Computed values

DFT (r2SCAN) predicts that monoclinic AgCuPO4 in P2_1/c has a bulk/shear modulus ratio of 2.84, a longitudinal sound velocity of 4.77 km/s, a shear wave velocity of 2.34 km/s, an average sound speed v_avg of 2.62 km/s, a T_Debye of 344 K and a lower limit of lattice thermal conductivity of 1.0 W/m-K.
DFT (r2SCAN) gives NbMnPt6 in P4/mmm (remark: metallic, and in good metals electrons carry most of the heat) a bulk/shear modulus ratio of 2.43, a longitudinal sound velocity of 4.61 km/s, a shear wave velocity of 2.38 km/s, an average sound speed v_avg of 2.66 km/s, a T_Debye of 319 K and a lower limit of lattice thermal conductivity of 0.84 W/m-K.
DFT (r2SCAN) predicts that tetragonal Zr4CoPd in P4/mcc (remark: metallic, and in good metals electrons carry most of the heat) has a bulk/shear modulus ratio of 6.05, a longitudinal sound velocity of 4.48 km/s, a shear wave velocity of 1.65 km/s, an average sound speed v_avg of 1.87 km/s, a T_Debye of 208 K and a lower limit of lattice thermal conductivity of 0.60 W/m-K.
DFT (r2SCAN) gives cubic VMn2Fe in F-43m (remark: metallic, and in good metals electrons carry most of the heat) a bulk/shear modulus ratio of 2.16, a longitudinal sound velocity of 4.41 km/s, a shear wave velocity of 2.36 km/s, an average sound speed v_avg of 2.64 km/s, a T_Debye of 328 K and a lower limit of lattice thermal conductivity of 0.89 W/m-K.
r²SCAN+U gives triclinic Mo2Si4O7(PO4)4 in P-1 a bulk/shear modulus ratio of 1.06, a longitudinal sound velocity of 4.97 km/s, a shear wave velocity of 3.21 km/s, an average sound speed v_avg of 3.52 km/s, a T_Debye of 437 K and a lower limit of lattice thermal conductivity of 1.1 W/m-K.
DFT (r2SCAN) predicts that VB3 in Amm2 (remark: metallic, and in good metals electrons carry most of the heat) has a bulk/shear modulus ratio of 1.18, a longitudinal sound velocity of 11.5 km/s, a shear wave velocity of 7.23 km/s, an average sound speed v_avg of 7.96 km/s, a T_Debye of 1212 K and a lower limit of lattice thermal conductivity of 3.8 W/m-K.
DFT (r2SCAN) predicts that ScAu2Zn3 in P6/mmm (remark: metallic, and in good metals electrons carry most of the heat) has a bulk/shear modulus ratio of 2.30, a longitudinal sound velocity of 4.28 km/s, a shear wave velocity of 2.24 km/s, an average sound speed v_avg of 2.51 km/s, a T_Debye of 291 K and a lower limit of lattice thermal conductivity of 0.74 W/m-K.
DFT (r2SCAN) gives monoclinic Ag2B2SeS3 in C2 a bulk/shear modulus ratio of 3.42, a longitudinal sound velocity of 4.96 km/s, a shear wave velocity of 2.28 km/s, an average sound speed v_avg of 2.57 km/s, a T_Debye of 298 K and a lower limit of lattice thermal conductivity of 0.81 W/m-K.
r²SCAN+rVV10 gives rhombohedral MgMnTe2 in R3m a bulk/shear modulus ratio of 3.27, a longitudinal sound velocity of 3.64 km/s, a shear wave velocity of 1.70 km/s, an average sound speed v_avg of 1.91 km/s, a T_Debye of 179 K and a lower limit of lattice thermal conductivity of 0.39 W/m-K.
DFT (r2SCAN) gives CoRh in P-6m2 (remark: metallic, and in good metals electrons carry most of the heat) a bulk/shear modulus ratio of 2.15, a longitudinal sound velocity of 6.07 km/s, a shear wave velocity of 3.25 km/s, an average sound speed v_avg of 3.63 km/s, a T_Debye of 465 K and a lower limit of lattice thermal conductivity of 1.3 W/m-K.
DFT (r2SCAN) predicts that triclinic CsB9H14 in P-1 has a bulk/shear modulus ratio of 2.44, a longitudinal sound velocity of 2.85 km/s, a shear wave velocity of 1.47 km/s, an average sound speed v_avg of 1.64 km/s, a T_Debye of 226 K and a lower limit of lattice thermal conductivity of 0.69 W/m-K.
DFT (r2SCAN) predicts that Hf2TiPt9 in P4/mmm (remark: metallic, and in good metals electrons carry most of the heat) has a bulk/shear modulus ratio of 2.13, a longitudinal sound velocity of 4.66 km/s, a shear wave velocity of 2.51 km/s, an average sound speed v_avg of 2.80 km/s, a T_Debye of 332 K and a lower limit of lattice thermal conductivity of 0.86 W/m-K.
DFT (r2SCAN) predicts that tetragonal Sc2Fe in I4/mmm (remark: metallic, and in good metals electrons carry most of the heat) has a bulk/shear modulus ratio of 1.60, a longitudinal sound velocity of 5.45 km/s, a shear wave velocity of 3.18 km/s, an average sound speed v_avg of 3.53 km/s, a T_Debye of 396 K and a lower limit of lattice thermal conductivity of 0.94 W/m-K.
DFT (r2SCAN) predicts that monoclinic KCu2(SO4)2(OH)2 in C2/m has a bulk/shear modulus ratio of 1.75, a longitudinal sound velocity of 4.52 km/s, a shear wave velocity of 2.57 km/s, an average sound speed v_avg of 2.86 km/s, a T_Debye of 378 K and a lower limit of lattice thermal conductivity of 1.1 W/m-K.
DFT (r2SCAN) gives monoclinic Cu2HgSnSe3S in Cm a bulk/shear modulus ratio of 2.81, a longitudinal sound velocity of 3.84 km/s, a shear wave velocity of 1.89 km/s, an average sound speed v_avg of 2.12 km/s, a T_Debye of 219 K and a lower limit of lattice thermal conductivity of 0.51 W/m-K.
r²SCAN+U gives cubic Sr4MnTi3O12 in Im-3m a bulk/shear modulus ratio of 1.52, a longitudinal sound velocity of 8.21 km/s, a shear wave velocity of 4.86 km/s, an average sound speed v_avg of 5.39 km/s, a T_Debye of 706 K and a lower limit of lattice thermal conductivity of 1.9 W/m-K.
r²SCAN+U gives pyrochlore Mn2Sc2O7 a bulk/shear modulus ratio of 1.70, a longitudinal sound velocity of 9.25 km/s, a shear wave velocity of 5.31 km/s, an average sound speed v_avg of 5.90 km/s, a T_Debye of 814 K and a lower limit of lattice thermal conductivity of 2.4 W/m-K.
DFT (r2SCAN) gives tetragonal HfFe2Pd9 in P4/mmm (remark: metallic, and in good metals electrons carry most of the heat) a bulk/shear modulus ratio of 2.49, a longitudinal sound velocity of 4.98 km/s, a shear wave velocity of 2.55 km/s, an average sound speed v_avg of 2.85 km/s, a T_Debye of 345 K and a lower limit of lattice thermal conductivity of 0.93 W/m-K.
DFT (r2SCAN) gives tetragonal SmNi2Ge2 in I4/mmm (remark: metallic, and in good metals electrons carry most of the heat) a bulk/shear modulus ratio of 2.28, a longitudinal sound velocity of 4.88 km/s, a shear wave velocity of 2.57 km/s, an average sound speed v_avg of 2.87 km/s, a T_Debye of 337 K and a lower limit of lattice thermal conductivity of 0.87 W/m-K.
DFT (r2SCAN) predicts that tetragonal Ta2NbMo in P4/mmm (remark: metallic, and in good metals electrons carry most of the heat) has a bulk/shear modulus ratio of 4.51, a longitudinal sound velocity of 4.52 km/s, a shear wave velocity of 1.87 km/s, an average sound speed v_avg of 2.12 km/s, a T_Debye of 244 K and a lower limit of lattice thermal conductivity of 0.69 W/m-K.
r²SCAN+rVV10 gives rhombohedral CaHfSb2 in R-3m (remark: metallic, and in good metals electrons carry most of the heat) a bulk/shear modulus ratio of 1.68, a longitudinal sound velocity of 4.00 km/s, a shear wave velocity of 2.30 km/s, an average sound speed v_avg of 2.56 km/s, a T_Debye of 252 K and a lower limit of lattice thermal conductivity of 0.52 W/m-K.
DFT (r2SCAN) predicts that monoclinic Ca6AgIn5 in P2/m (remark: metallic, and in good metals electrons carry most of the heat) has a bulk/shear modulus ratio of 1.79, a longitudinal sound velocity of 3.82 km/s, a shear wave velocity of 2.16 km/s, an average sound speed v_avg of 2.40 km/s, a T_Debye of 236 K and a lower limit of lattice thermal conductivity of 0.49 W/m-K.
r²SCAN+U+rVV10 predicts that monoclinic C4H6NiO6 in P2_1/c has a bulk/shear modulus ratio of 0.99, a longitudinal sound velocity of 4.03 km/s, a shear wave velocity of 2.65 km/s, an average sound speed v_avg of 2.90 km/s, a T_Debye of 422 K and a lower limit of lattice thermal conductivity of 1.2 W/m-K.
DFT (r2SCAN) predicts that tetragonal Nb2Al in P4_2/mnm (remark: metallic, and in good metals electrons carry most of the heat) has a bulk/shear modulus ratio of 1.87, a longitudinal sound velocity of 6.44 km/s, a shear wave velocity of 3.60 km/s, an average sound speed v_avg of 4.01 km/s, a T_Debye of 463 K and a lower limit of lattice thermal conductivity of 1.1 W/m-K.
DFT (r2SCAN) gives cubic W3Mn3C in Fd-3m (remark: metallic, and in good metals electrons carry most of the heat) a bulk/shear modulus ratio of 1.44, a longitudinal sound velocity of 5.41 km/s, a shear wave velocity of 3.25 km/s, an average sound speed v_avg of 3.59 km/s, a T_Debye of 458 K and a lower limit of lattice thermal conductivity of 1.2 W/m-K.
DFT (r2SCAN) gives half-Heusler HfRhSb in F-43m a bulk/shear modulus ratio of 2.19, a longitudinal sound velocity of 4.79 km/s, a shear wave velocity of 2.55 km/s, an average sound speed v_avg of 2.85 km/s, a T_Debye of 310 K and a lower limit of lattice thermal conductivity of 0.73 W/m-K.
DFT (r2SCAN) gives triclinic BiZn2VO6 in P-1 a bulk/shear modulus ratio of 2.47, a longitudinal sound velocity of 4.53 km/s, a shear wave velocity of 2.32 km/s, an average sound speed v_avg of 2.60 km/s, a T_Debye of 329 K and a lower limit of lattice thermal conductivity of 0.92 W/m-K.
DFT (r2SCAN) gives tetragonal ScNiAlN in P4/nmm (remark: metallic, and in good metals electrons carry most of the heat) a bulk/shear modulus ratio of 2.53, a longitudinal sound velocity of 7.05 km/s, a shear wave velocity of 3.59 km/s, an average sound speed v_avg of 4.02 km/s, a T_Debye of 512 K and a lower limit of lattice thermal conductivity of 1.4 W/m-K.
DFT (r2SCAN) gives tetragonal GdMg in P4/mmm (remark: metallic, and in good metals electrons carry most of the heat) a bulk/shear modulus ratio of 1.67, a longitudinal sound velocity of 3.72 km/s, a shear wave velocity of 2.15 km/s, an average sound speed v_avg of 2.39 km/s, a T_Debye of 233 K and a lower limit of lattice thermal conductivity of 0.48 W/m-K. As measured, GdMg (CsCl type, Pm-3m) has a Debye temperature of 101 K (298 K, diffraction, X-ray Debye-Waller factors).
r²SCAN+U predicts that apatite-type Ba5Mn3O12F has a bulk/shear modulus ratio of 2.45, a longitudinal sound velocity of 4.60 km/s, a shear wave velocity of 2.37 km/s, an average sound speed v_avg of 2.65 km/s, a T_Debye of 304 K and a lower limit of lattice thermal conductivity of 0.77 W/m-K.
DFT (r2SCAN) gives Y2Ga5Al in I4/mmm (remark: metallic, and in good metals electrons carry most of the heat) a bulk/shear modulus ratio of 1.57, a longitudinal sound velocity of 4.76 km/s, a shear wave velocity of 2.79 km/s, an average sound speed v_avg of 3.10 km/s, a T_Debye of 345 K and a lower limit of lattice thermal conductivity of 0.81 W/m-K.
DFT (r2SCAN) gives ZrNi2Si3 in I4/mmm (remark: metallic, and in good metals electrons carry most of the heat) a bulk/shear modulus ratio of 1.65, a longitudinal sound velocity of 7.34 km/s, a shear wave velocity of 4.25 km/s, an average sound speed v_avg of 4.71 km/s, a T_Debye of 583 K and a lower limit of lattice thermal conductivity of 1.5 W/m-K.